DFT results

Na2Rh (Fm-3m) (4 GPa) was studied in HSE, where its theoretical energy gap equals 0.0 eV.